Computed values

Compound & Space group & System & Method & Remark & Result \\
\hline
SiC & P63mc & cleavage on the (10-10) plane, 6H polytype, a cut that shares one atomic plane's atoms between the two sides, with Si and C outermost on both sides & r²SCAN & this cut was chosen for its relaxed work, and a flat one may break fewer bonds & areal density of broken bonds 12.9 per nm² \\
a 3-atom Pd cluster on hydroxylated monoclinic HfO2(-111), with 2.3 terminal OH and 2.3 bridging OH per nm² & - & unreacted with the surface & r²SCAN+rVV10 & this method missed its lab check & total energy difference, heaped or upright configuration minus flat-lying configuration 0.20 eV \\
V_O filled by one H in amorphous In-W-O, In:W = 5:1 & - & 12 sampled sites that can trap electrons, Fermi level at the conduction band minimum & DD-PBE0 & a learned potential made the glass; not checked against measurements; single trapped electrons weren't searched, and may be lower in hybrids & fraction of sites with stable charge state +1 58 %; fraction of sites with stable charge state -1 42 % \\
amorphous Ga-Zn oxide (Ga:Zn = 2:1) & - & O atom (neighbours Ga at 1.87 Å (which has 5 O), Zn at 1.89 Å (4 O), Zn at 1.91 Å (4 O)), defect-free, quenched sample 5, 1 eV broadening, energy scale calibrated to ZnO's measured peak & r²SCAN with a full core hole & such values missed their lab check; a learned potential made the glass & O K-edge absorption onset at a cross section of 0.25 Mb 532.18 eV; absorption-weighted mean photon energy ⟨E⟩ at the O K edge from 528 to 548 eV 538.81 eV; oxygen K-edge absorption peak energy (1st of 5 peaks) 534.1 eV; absorption peak position E_peak at the O K edge (peak 2 of 5) 537.3 eV; O K-edge photoabsorption peak location (no. 3 of 5) 542.7 eV; position of the 4th of 5 absorption peaks at the O K edge 545.0 eV \\
zinc blende indium(III) phosphide & F-43m, cubic & diffusion of interstitial Be, path: the lowest for long-range travel, charge +2 & r²SCAN & a rival form or path lies close; this method missed its lab check & Em(ΔV/V0 = -1.5%, hydrostatic strain) 1.046 eV; Em(ΔV/V0 = +1.5%, hydrostatic strain) 1.068 eV; activation energy for migration in the most favorable orientation, (001) biaxial strain of -2% 1.023 eV; activation energy for migration in the most favorable orientation, (001) biaxial strain of +2% 1.055 eV; Em under [110] uniaxial stress at -1% strain (most favourable orientation) 1.038 eV; Em under [110] uniaxial stress at +1% strain (most favourable orientation) 1.048 eV \\
dissociative step H₂* → 2 H* on the Rh(211) slab precovered to 2.2 hfac nm⁻² & - & 1.78 nm² cell, hfac: hexafluoroacetylacetonate & rev-vdW-DF2 & this method missed its lab check on clean surfaces' barriers; the layer rearranges into a lower form than its reference; the search may have missed a lower arrangement of the layer & transition-state energy relative to the separately adsorbed products 0.59 eV \\
parallel-stacked CdCl₂ (top)/GaSe (bottom) bilayer in the AbbA BcA configuration & - & sites lettered from the bottom, anions in capitals, strained to a common lattice & HSE06 on r²SCAN+rVV10 geometries & not checked against measurements & E_VBM − E_vac (top-side vacuum, k at 0.21 of Γ→K) -6.219 eV; VBM weight on layer 1 from the bottom 98 %; VBM weight on layer 2 from the bottom 2 %; conduction band edge at Γ with respect to the vacuum level above the slab -3.573 eV; layer 1 contribution to the CBM (layers counted from the bottom) 56 %; layer 2 contribution to the CBM (layers counted from the bottom) 44 % \\
α-quartz silicon dioxide & - & N–Sn complex (N_O–Sn_Si), in its lowest form at each charge & DD-r²SCAN & not checked against measurements & relaxation volume in charge state -1 with the Fermi level at the valence band maximum 19.0 Å3; relaxation volume in charge state -1 with the Fermi level at the conduction band minimum -1.6 Å3; ∂E^f/∂ε_biax, (001) plane, tensile ε > 0, q = -1, EF = VBM -91 meV/%; strain derivative of the defect formation energy for uniaxial stress along [100] (tensile strain positive), charge state -1, EF at the VBM, minimum over defect orientations -69 meV/%; maximum strain derivative of the defect formation energy over orientations, uniaxial tension along [100], charge state -1, Fermi level at the VBM 6 meV/% \\
MgO & Fm-3m & Mn migration by the interstitial mechanism, path: the lowest for long-range travel, charge +2 & GGA-PBEsol & a rival form or path lies close; the supercell may bias an open shell's anisotropy; not checked against measurements & dE_m/dε for in-plane biaxial strain, (001) plane (ε > 0 in tension, min. over orientations) -279 meV/%; strain derivative of the migration barrier for biaxial strain in the (001) plane (tensile positive), maximum over orientations 132 meV/%; min. dE_m/dε over orientations (uniaxial stress ∥ [110], tensile ε > 0) -151 meV/%; upper limit over orientations of the slope of hopping barrier versus tensile strain, uniaxial loading along [110] 62 meV/% \\
gaseous Ir(thd) & - & name: (2,2,6,6-tetramethyl-3,5-heptanedionato)iridium & G0W0@ωB97X-D3(BJ)//ωB97X-D3(BJ) & not checked against measurements & EB of occupied level 19 (numbered from the HOMO, degenerate levels grouped) 16.8 eV; EB of occupied level 20 (numbered from the HOMO, degenerate levels grouped) 17.7 eV; EB of occupied level 21 (numbered from the HOMO, degenerate levels grouped) 17.7 eV; EB of occupied level 22 (numbered from the HOMO, degenerate levels grouped) 19.6 eV; EB of occupied level 23 (numbered from the HOMO, degenerate levels grouped) 21.0 eV; EB of occupied level 24 (numbered from the HOMO, degenerate levels grouped) 22.4 eV \\
titanium disilicide & Cmcm, orthorhombic & vacancy-assisted Nb migration, on Ti's site, paired with a vacancy of Ti, axes a < c < b & RPBE on r²SCAN geometries & not checked against measurements & impurity–vacancy binding energy (positive if attractive) 0.13 eV \\
amorphous Al₂O₃/amorphous InGaZnO₄ heterostructure & - & O atom (bonded to 3 Al at 1.77 to 1.97 Å; 4.0 Å into the amorphous Al2O3 from the interface) in a stack & r²SCAN ΔSCF on HSE06 geometries & atoms' shifts narrowly missed their lab check; one small model of the interface & EB − ⟨EB⟩ for O 1s (average taken inside the amorphous Al₂O₃) 0.54 eV \\